Within r²SCAN, Ru-for-Cu substitution at the coincidence-site-lattice interface of θ-CuAl2(001) (Al-terminated) and TaN(0001) (WC-type, N-terminated) (most stable site, solute coverage 1 atom per 1.08 nm², 3:15 coincidence cell, 15° rotation, TaN strained 0.1% and -3.7%) (remark: an idealized interface, with no sites tried inside the TaN) is found to have a nearest Al neighbor distance of the Ru solute of 2.53 Å, a nearest Cu neighbor distance of the Ru solute of 2.54 Å and a Ru solute Voronoi volume of 14.0 Å3.